DFT results

[scalar-relativistic r2SCAN] isolated neutral Kr–Lu diatomic system, lowest electronic state found, interaction energy divided by the bare nuclear Coulomb repulsion (remark: not checked against measurements): screening function Φ(R = 0.35 Å) = 0.0833, screening function Φ(R = 0.4 Å) = 0.0648, screening function Φ(R = 0.45 Å) = 0.0513, screening function Φ(R = 0.5 Å) = 0.0411, screening function Φ(R = 0.6 Å) = 0.0259, screening function Φ(R = 0.7 Å) = 0.0169
[scalar-relativistic r2SCAN] isolated neutral Na–Ta diatomic system, lowest electronic state found, interaction energy divided by the bare nuclear Coulomb repulsion (remark: not checked against measurements; lacks spin-orbit coupling, which matters here): screening function Φ(R = 2.6 Å) = -0.000118
[scalar-relativistic r2SCAN] an isolated pair of neutral Ta and W atoms, lowest electronic state found, the interaction energy over the bare nuclei's repulsion (remark: not checked against measurements; lacks spin-orbit coupling, which matters here): screening function Φ(R = 1.1 Å) = 0.00216, screening function Φ(R = 1.2 Å) = 0.00139, screening function Φ(R = 1.3 Å) = 0.000875, screening function Φ(R = 1.4 Å) = 0.000523, screening function Φ(R = 1.5 Å) = 0.000287, screening function Φ(R = 1.6 Å) = 0.000135
[scalar-relativistic r2SCAN] an isolated pair of neutral Sb and Ba atoms, lowest electronic state found, the interaction energy over the bare nuclei's repulsion (remark: not checked against measurements): screening function Φ(R = 1.4 Å) = 0.00251, screening function Φ(R = 1.5 Å) = 0.00189, screening function Φ(R = 1.6 Å) = 0.00141, screening function Φ(R = 1.8 Å) = 0.000749, screening function Φ(R = 2 Å) = 0.000358, screening function Φ(R = 2.2 Å) = 0.000121
[scalar-relativistic r2SCAN] isolated neutral Ar–Xe diatomic system, lowest electronic state found, interaction energy divided by the bare nuclear Coulomb repulsion (remark: this method missed its lab check on noble gases' repulsion below 80 eV): screening function Φ(R = 1.2 Å) = 0.00815, screening function Φ(R = 1.3 Å) = 0.00630, screening function Φ(R = 1.4 Å) = 0.00490, screening function Φ(R = 1.5 Å) = 0.00388, screening function Φ(R = 1.6 Å) = 0.00312, screening function Φ(R = 1.8 Å) = 0.00201
[scalar-relativistic r2SCAN] isolated neutral Li–Au diatomic system, lowest electronic state found, interaction energy divided by the bare nuclear Coulomb repulsion (remark: not checked against measurements): screening function Φ(R = 0.9 Å) = 0.0134, screening function Φ(R = 1 Å) = 0.00936, screening function Φ(R = 1.1 Å) = 0.00642, screening function Φ(R = 1.2 Å) = 0.00428, screening function Φ(R = 1.3 Å) = 0.00270, screening function Φ(R = 1.4 Å) = 0.00152
[scalar-relativistic r2SCAN] isolated neutral Sc–Xe diatomic system, lowest electronic state found, interaction energy divided by the bare nuclear Coulomb repulsion (remark: not checked against measurements): screening function Φ(R = 0.6 Å) = 0.0394, screening function Φ(R = 0.7 Å) = 0.0275, screening function Φ(R = 0.8 Å) = 0.0202, screening function Φ(R = 0.9 Å) = 0.0153, screening function Φ(R = 1 Å) = 0.0117, screening function Φ(R = 1.1 Å) = 0.00881
[scalar-relativistic r2SCAN] isolated neutral O–Hf diatomic system, lowest electronic state found, interaction energy divided by the bare nuclear Coulomb repulsion (remark: not checked against measurements): screening function Φ(R = 0.5 Å) = 0.0508, screening function Φ(R = 0.6 Å) = 0.0332, screening function Φ(R = 0.7 Å) = 0.0214
[scalar-relativistic r2SCAN] isolated neutral Mg–Ga diatomic system, lowest electronic state found, interaction energy divided by the bare nuclear Coulomb repulsion (remark: not checked against measurements): screening function Φ(R = 1.1 Å) = 0.00807, screening function Φ(R = 1.2 Å) = 0.00599, screening function Φ(R = 1.3 Å) = 0.00453, screening function Φ(R = 1.4 Å) = 0.00346, screening function Φ(R = 1.5 Å) = 0.00265, screening function Φ(R = 1.6 Å) = 0.00201
[scalar-relativistic r2SCAN] an isolated pair of neutral Ne and Ag atoms, lowest electronic state found, the interaction energy over the bare nuclei's repulsion (remark: not checked against measurements): screening function Φ(R = 0.2 Å) = 0.258, screening function Φ(R = 0.25 Å) = 0.198, screening function Φ(R = 0.3 Å) = 0.155, screening function Φ(R = 0.35 Å) = 0.125, screening function Φ(R = 0.4 Å) = 0.103, screening function Φ(R = 0.45 Å) = 0.0846
[scalar-relativistic r2SCAN] isolated neutral Ge–Tc diatomic system, lowest electronic state found, interaction energy divided by the bare nuclear Coulomb repulsion (remark: not checked against measurements): screening function Φ(R = 0.3 Å) = 0.131, screening function Φ(R = 0.35 Å) = 0.103, screening function Φ(R = 0.4 Å) = 0.0814, screening function Φ(R = 0.45 Å) = 0.0660, screening function Φ(R = 0.5 Å) = 0.0536, screening function Φ(R = 0.6 Å) = 0.0337
[scalar-relativistic r2SCAN] an isolated pair of neutral Kr and Pd atoms, lowest electronic state found, the interaction energy over the bare nuclei's repulsion (remark: not checked against measurements): screening function Φ(R = 0.7 Å) = 0.0238, screening function Φ(R = 0.8 Å) = 0.0168, screening function Φ(R = 0.9 Å) = 0.0116, screening function Φ(R = 1 Å) = 0.00788, screening function Φ(R = 1.1 Å) = 0.00539, screening function Φ(R = 1.2 Å) = 0.00372
[scalar-relativistic r2SCAN] isolated neutral P–Ga diatomic system, lowest electronic state found, interaction energy divided by the bare nuclear Coulomb repulsion (remark: not checked against measurements): screening function Φ(R = 1.8 Å) = -9.35e-05, screening function Φ(R = 2 Å) = -0.000544
[scalar-relativistic r2SCAN] an isolated pair of neutral Ge and Se atoms, lowest electronic state found, the interaction energy over the bare nuclei's repulsion (remark: not checked against measurements): screening function Φ(R = 2 Å) = -0.000634
[scalar-relativistic r2SCAN] an isolated pair of neutral He and As atoms, lowest electronic state found, the interaction energy over the bare nuclei's repulsion (remark: not checked against measurements): screening function Φ(R = 0.07 Å) = 0.591, screening function Φ(R = 0.1 Å) = 0.495, screening function Φ(R = 0.125 Å) = 0.432, screening function Φ(R = 0.15 Å) = 0.377, screening function Φ(R = 0.2 Å) = 0.288, screening function Φ(R = 0.25 Å) = 0.222
[scalar-relativistic r2SCAN] isolated neutral V–La diatomic system, lowest electronic state found, interaction energy divided by the bare nuclear Coulomb repulsion (remark: not checked against measurements): screening function Φ(R = 0.3 Å) = 0.129, screening function Φ(R = 0.35 Å) = 0.101, screening function Φ(R = 0.4 Å) = 0.0817, screening function Φ(R = 0.45 Å) = 0.0662, screening function Φ(R = 0.5 Å) = 0.0528, screening function Φ(R = 0.6 Å) = 0.0340
[scalar-relativistic r2SCAN] an isolated pair of neutral N and Si atoms, lowest electronic state found, the interaction energy over the bare nuclei's repulsion (remark: not checked against measurements): screening function Φ(R = 0.9 Å) = 0.0242, screening function Φ(R = 1 Å) = 0.0142, screening function Φ(R = 1.1 Å) = 0.00686, screening function Φ(R = 1.2 Å) = 0.00174, screening function Φ(R = 1.3 Å) = -0.00163, screening function Φ(R = 1.4 Å) = -0.00369
[scalar-relativistic r2SCAN] isolated neutral Cr–Mo diatomic system, lowest electronic state found, interaction energy divided by the bare nuclear Coulomb repulsion (remark: not checked against measurements): screening function Φ(R = 0.25 Å) = 0.178, screening function Φ(R = 0.3 Å) = 0.141, screening function Φ(R = 0.35 Å) = 0.110, screening function Φ(R = 0.4 Å) = 0.0871, screening function Φ(R = 0.45 Å) = 0.0704, screening function Φ(R = 0.5 Å) = 0.0573
[scalar-relativistic r2SCAN] isolated neutral Al–Zn diatomic system, lowest electronic state found, interaction energy divided by the bare nuclear Coulomb repulsion (remark: not checked against measurements): screening function Φ(R = 1.8 Å) = 0.000777, screening function Φ(R = 2 Å) = 0.000245, screening function Φ(R = 2.2 Å) = -4.57e-05, screening function Φ(R = 2.4 Å) = -0.000185
[scalar-relativistic r2SCAN] isolated neutral Ni–Cu diatomic system, lowest electronic state found, interaction energy divided by the bare nuclear Coulomb repulsion (remark: not checked against measurements): screening function Φ(R = 0.25 Å) = 0.183, screening function Φ(R = 0.3 Å) = 0.142, screening function Φ(R = 0.35 Å) = 0.113, screening function Φ(R = 0.4 Å) = 0.0881, screening function Φ(R = 0.45 Å) = 0.0677, screening function Φ(R = 0.5 Å) = 0.0527
[scalar-relativistic r2SCAN] isolated neutral Mn–Co diatomic system, lowest electronic state found, interaction energy divided by the bare nuclear Coulomb repulsion (remark: not checked against measurements): screening function Φ(R = 0.6 Å) = 0.0348, screening function Φ(R = 0.7 Å) = 0.0220
[scalar-relativistic r2SCAN] isolated neutral Be–La diatomic system, lowest electronic state found, interaction energy divided by the bare nuclear Coulomb repulsion (remark: not checked against measurements): screening function Φ(R = 0.4 Å) = 0.110, screening function Φ(R = 0.45 Å) = 0.0920, screening function Φ(R = 0.5 Å) = 0.0771, screening function Φ(R = 0.6 Å) = 0.0540
[scalar-relativistic r2SCAN] an isolated pair of neutral Te and Cs atoms, lowest electronic state found, the interaction energy over the bare nuclei's repulsion (remark: not checked against measurements): screening function Φ(R = 1.4 Å) = 0.00268, screening function Φ(R = 1.5 Å) = 0.00204, screening function Φ(R = 1.6 Å) = 0.00153, screening function Φ(R = 1.8 Å) = 0.000853, screening function Φ(R = 2 Å) = 0.000439, screening function Φ(R = 2.2 Å) = 0.000185
[scalar-relativistic r2SCAN] isolated neutral Sc–Fe diatomic system, lowest electronic state found, interaction energy divided by the bare nuclear Coulomb repulsion (remark: not checked against measurements): screening function Φ(R = 0.5 Å) = 0.0650, screening function Φ(R = 0.6 Å) = 0.0404, screening function Φ(R = 0.7 Å) = 0.0250, screening function Φ(R = 0.8 Å) = 0.0158, screening function Φ(R = 0.9 Å) = 0.0102, screening function Φ(R = 1 Å) = 0.00654
[scalar-relativistic r2SCAN] isolated neutral Mg–Mo diatomic system, lowest electronic state found, interaction energy divided by the bare nuclear Coulomb repulsion (remark: not checked against measurements): screening function Φ(R = 1.1 Å) = 0.00996, screening function Φ(R = 1.2 Å) = 0.00722, screening function Φ(R = 1.3 Å) = 0.00523, screening function Φ(R = 1.4 Å) = 0.00385, screening function Φ(R = 1.5 Å) = 0.00291, screening function Φ(R = 1.6 Å) = 0.00222
[scalar-relativistic r2SCAN] isolated neutral O–Pb diatomic system, lowest electronic state found, interaction energy divided by the bare nuclear Coulomb repulsion (remark: not checked against measurements): screening function Φ(R = 0.5 Å) = 0.0551, screening function Φ(R = 0.6 Å) = 0.0370, screening function Φ(R = 0.7 Å) = 0.0251, screening function Φ(R = 0.8 Å) = 0.0173
[scalar-relativistic r2SCAN] isolated neutral Br–Ba diatomic system, lowest electronic state found, interaction energy divided by the bare nuclear Coulomb repulsion (remark: not checked against measurements): screening function Φ(R = 2.2 Å) = -0.000104, screening function Φ(R = 2.4 Å) = -0.000290
[scalar-relativistic r2SCAN] isolated neutral Co–W diatomic system, lowest electronic state found, interaction energy divided by the bare nuclear Coulomb repulsion (remark: not checked against measurements): screening function Φ(R = 0.3 Å) = 0.113, screening function Φ(R = 0.35 Å) = 0.0874, screening function Φ(R = 0.4 Å) = 0.0673, screening function Φ(R = 0.45 Å) = 0.0527, screening function Φ(R = 0.5 Å) = 0.0419, screening function Φ(R = 0.6 Å) = 0.0269
[scalar-relativistic r2SCAN] isolated neutral Ni–Au diatomic system, lowest electronic state found, interaction energy divided by the bare nuclear Coulomb repulsion (remark: not checked against measurements): screening function Φ(R = 1.4 Å) = 0.00109, screening function Φ(R = 1.5 Å) = 0.000697, screening function Φ(R = 1.6 Å) = 0.000414, screening function Φ(R = 1.8 Å) = 7.13e-05, screening function Φ(R = 2 Å) = -9.1e-05, screening function Φ(R = 2.2 Å) = -0.000163
[scalar-relativistic r2SCAN] isolated neutral Mg–Ni diatomic system, lowest electronic state found, interaction energy divided by the bare nuclear Coulomb repulsion (remark: not checked against measurements): screening function Φ(R = 0.45 Å) = 0.0839, screening function Φ(R = 0.5 Å) = 0.0685, screening function Φ(R = 0.6 Å) = 0.0472, screening function Φ(R = 0.7 Å) = 0.0334, screening function Φ(R = 0.8 Å) = 0.0233, screening function Φ(R = 0.9 Å) = 0.0158
[scalar-relativistic r2SCAN] isolated neutral Mg–Fe diatomic system, lowest electronic state found, interaction energy divided by the bare nuclear Coulomb repulsion (remark: not checked against measurements): screening function Φ(R = 0.45 Å) = 0.0857, screening function Φ(R = 0.5 Å) = 0.0697, screening function Φ(R = 0.6 Å) = 0.0482, screening function Φ(R = 0.7 Å) = 0.0350, screening function Φ(R = 0.8 Å) = 0.0255, screening function Φ(R = 0.9 Å) = 0.0180
[scalar-relativistic r2SCAN] isolated neutral Fe–Tc diatomic system, lowest electronic state found, interaction energy divided by the bare nuclear Coulomb repulsion (remark: not checked against measurements; r2SCAN's free Tc atom has a configuration that isn't the lowest in CCSD(T)): screening function Φ(R = 1.5 Å) = 0.000354, screening function Φ(R = 1.6 Å) = 0.000122, screening function Φ(R = 1.8 Å) = -8.25e-05, screening function Φ(R = 2 Å) = -0.000207